First-principles data

With HSE06, we obtain for a boron interstitial in Zn₄SeS₃ (P-43m) (chemically ordered alloy, elemental reservoirs (Δμi = 0 for all species)) (remark: a lower state may be missing; not checked against measurements) a formation energy for EF in the middle of the band gap of 4.02 eV, a defect charge state q (EF at midgap) of 1 e, a ΔEf(q = +3) with the Fermi energy at the VBM of 0.10 eV, a ΔEf(q = +1) with the Fermi energy at the VBM of 2.50 eV, a ΔEf(q = 0) with the Fermi energy at the VBM of 4.41 eV and a ΔEf(q = -1) with the Fermi energy at the VBM of 7.01 eV. With r2SCAN+rVV10, we obtain for aluminum- and tantalum-codoped HfO₂, space group Pbcn (No. 60), cation-site fractions 6.25% Al and 6.25% Ta (epitaxially strained to the (001) plane of the polar phase at -2% biaxial strain, in its own lowest-energy orientation, single Hf₂₈Al₂Ta₂O₆₄ SQS) (remark: not checked against measurements) an energy relative to the polar orthorhombic Pca2_1 film of -10.5 meV per formula unit. Calculations on a zinc atom occupying a silicon lattice site in TiSi (Pnma) with r2SCAN (remark: not checked against measurements) yield a defect formation energy of dissolved Zn, chemical potentials fixed by bulk Zn and bulk Si of 1.11 eV. With transition-state theory on r2SCAN+rVV10, we obtain for one Ar atom in InGaZnO₄ with an amorphous structure (remark: not checked against measurements; a learned potential made the glass; uncertain by an order of magnitude or more; a real film may be far more permeable; in some cells the gas only turns or shifts at the saddle, or the barrier is only a lower bound for its path, or a lower path may be missing, or the top is approximate, as no saddle converged, or one of the path's saddles is unconfirmed, so the barrier may be too low) a 5-cell median of log₁₀ permeability at 25 °C in the dilute limit, with permeability in mol·m/(m²·s·Pa) of -84.1, a 5-cell median of log₁₀ permeability at 200 °C in the dilute limit, with permeability in mol·m/(m²·s·Pa) of -58.3 and a 5-cell median of log₁₀ permeability at 400 °C in the dilute limit, with permeability in mol·m/(m²·s·Pa) of -45.2. Calculations on a Zn atom (bonded to 3 O; to 4 O without the defect; 2.70 Å from the defect) at an O vacancy (charge +2; the missing O was bonded to 2 Ga and 2 Zn; nearest metals Ga at 2.2 Å, Zn at 2.4 Å, Ga at 2.4 Å, Zn at 2.7 Å and Zn at 2.8 Å) in a-GaZnO (Ga:Zn = 2:1) with r2SCAN (remark: not checked against measurements; a learned potential made the glass; without the cell's charged background, about 0.2 eV higher per unit of positive charge; with the core hole its sign may differ) yield an initial-state Zn 1s core-level shift (CLS) from the mean Zn binding energy in the defect-free film of 0.62 eV and a ΔEB(Zn 1s, initial state) with respect to the same site in the defect-free cell of 0.46 eV. Calculations on a hydroxyl's H at an O vacancy holding two H (charge +2) in a-GaZnO (Ga:Zn = 1:5) with LAK on r2SCAN geometries (remark: such values missed their lab check, which had only other elements; a learned potential made the glass; some sites include a lasting rearrangement of the glass) yield a ²H C_Q magnitude (mean of 7 sites) of 0.276 MHz, a min. absolute ²H QCC (C_Q, 7 sites) of 0.199 MHz, a max. absolute ²H QCC (C_Q, 7 sites) of 0.305 MHz and a spread (1 s.d.) in the absolute value of the nuclear quadrupole coupling constant C_Q of ²H among 7 sites of 0.037 MHz. With PBEsol, we obtain for the band of the C-C stretch of CH bonded to two C and Ru (the 3rd highest in wavenumber of 5 such; one mode per cell) at the reacting site after the step RuCp2 → Ru(C5H5)* + C5H5* on adsorbate-free Ru(0001) (cell covering 1.0 square nanometres) (remark: not checked against measurements; the product may have lower forms) an IR intensity per cell with the field normal to the surface of 4.0 km/mol. Calculations on Mg on Sn's site in rutile SnO2 (P42/mnm) (net spin 1 μB at charge -1 and 0 μB at charge -2) with r2SCAN yield a configuration coordinate displacement ΔQ for the -1/-2 transition of 0.82 amu^½ Å and a largest atom displacement on changing charge state, -1/-2 of 0.02 angstrom. Calculations on the etch step (*C)3Si• + CF4(g) → (*C)3SiF + CF3(g) (the dangling bond taking F from CF4) on hydrogen-terminated 4H-SiC(0001) with one Si-H bond per top-layer Si atom (computational cell spanning 0.98 nm² in the surface plane) with HSE06-D3(BJ)//r2SCAN+rVV10 (remark: this method missed its lab check on barriers; on the hexagonally stacked one of this polytype's two terraces; semilocal DFT tends to lower or remove radicals' barriers) yield an energy barrier from the adsorbed reactants to the transition state of 1.30 eV, a transition-state energy relative to the separated reactants of 1.18 eV and an activation energy of the reverse reaction starting from the adsorbed products of 2.36 eV. With r2SCAN ΔSCF, we obtain for a fluorine atom occupying an oxygen lattice site complexed with a germanium atom occupying an yttrium lattice site in cubic Y₂O₃ (Ia-3) (charge 0, on the Y site with 6 O at 2.28 Å, atom: Ge with 3 O at 1.95 to 2.04 Å, part of the defect) (remark: such values missed their lab check) a Ge 2p XPS chemical shift vs. Ge on the Y site (q = +1) of -1.49 eV, an initial-state contribution to the Ge 2p core-level shift relative to substitutional Ge on the Y site in charge state +1 of -1.40 eV and a final-state contribution to the Ge 2p core-level shift relative to Ge on the Y site in charge state +1 of -0.09 eV. Calculations on a free-standing (101) slab, 0.83 nm thick, of IrSi (Pnma) (12-atomic-layer slab, Ir-terminated on both sides, unrelaxed spacing of 0.21 Å to the subsurface Si layer, T = 300 K, transport along [010], projected onto atomic spheres) with r2SCAN (remark: magnetic here, unlike the bulk, perhaps spuriously; functionals differ widely on its moments) yield a relative contribution of atomic layer 1 from the top (iridium) to the ballistic conductance of 17.8 %, a relative contribution of atomic layer 2 from the top (silicon) to the ballistic conductance of 2.1 %, a relative contribution of atomic layer 3 from the top (silicon) to the ballistic conductance of 1.8 %, a relative contribution of atomic layer 4 from the top (silicon) to the ballistic conductance of 1.0 %, a relative contribution of atomic layer 5 from the top (silicon) to the ballistic conductance of 1.4 % and a relative contribution of atomic layer 6 from the top (iridium) to the ballistic conductance of 26.0 %. Calculations on the second transition state for Si–O bond cleavage in SiF₃-OSiF₃ (SiO₂ cluster model) by H₃PO₄ in aqueous solution (3 further explicit waters, etchant at 1 mol/L, associative path; at this point: Si-O forms) with B3LYP-D4/C-PCM yield a d(Si–O) for the bond to the leaving group of 1.727 angstrom, an imaginary frequency (absolute value) of 64 cm-1, a Si···O distance for the bond being formed of 2.975 angstrom and an angle of the bond being formed to the leaving-group bond of 83 °. Calculations on a surface O atom (bonded to 3 La, and to Si of the adsorbate; 0.5 Å above the adsorbate-free surface's top heavy atom) beside reacted SiHMe3 (split into C3H9Si (on O) and H (on La)) on clean (0001) surface of hexagonal La₂O₃ (areal coverage of 0.83 per square nanometer) with r2SCAN ΔSCF on r2SCAN+rVV10 geometries (remark: its lab check passed, but had no case like this; other products may be lower; a little less sure, as it converged slowly) yield a BE(O 1s) relative to E_vac of the surface prior to adsorption (single-line experimental calibration) of 535.10 eV. With HSE06-D3(BJ)//r2SCAN+rVV10, we obtain for the reaction O-H* + Mg(EtCp)2 → O-Mg(EtCp)* + EtCpH (first ligand exchange) on hydroxylated α-Al2O3(0001), with 15.3 bridging OH per nm² (1.37 nm² cell) a computed thin-slab band gap including surface states before the reaction of 5.60 eV, a highest occupied orbital energy E_HOMO of the unreacted slab (vacuum level at zero) of -6.36 eV, a slab LUMO energy relative to vacuum before the reaction step of -0.76 eV, a computed HOMO–LUMO gap of the thin slab after reaction (including surface states, any gaseous by-product removed) of 4.39 eV, an energy of the slab's highest occupied state with respect to vacuum after reaction and desorption of any gaseous byproduct of -5.60 eV and a vacuum-aligned lowest empty level of the slab after reaction and purge of any gaseous product of -1.21 eV. With HSE06+D3(BJ), we obtain for O_i near the a-HfO₂/1L-WSe₂ interface (0.2 Å into the monolayer WSe2 from interface 1, bonded to 1 Hf + 1 Se at charge 0, bonded to 3 Hf at charge -2) (remark: one site in one model; the defect moves or rebonds away from this site; its depth differs with its charge) a total spin magnetization in charge state -2 of 0.00 μB, a shortest bond length of the O atom, to Hf, charge state -2 of 2.024 angstrom and a Q(O) from IAO analysis, charge state -2 of -0.81 e. Calculations on Ti₄₅B₃₀N₂₅ as a non-crystalline solid (prepared by melt quenching, static atoms) with r2SCAN + Kubo-Greenwood on PBEsol geometries (remark: this method missed its lab check on glasses; some light atoms bonded to each other; a learned potential made the glass) yield a residual resistivity of 235 μΩ cm.